| formula | symmetry | system | theory | energy difference ΔE with respect to the R3m phase [meV per atom] |
|---|---|---|---|---|
| 4H-CSi | P6$_{3}$mc, #186 | P63mc starting geometry | r2SCAN meta-GGA | 0.00 |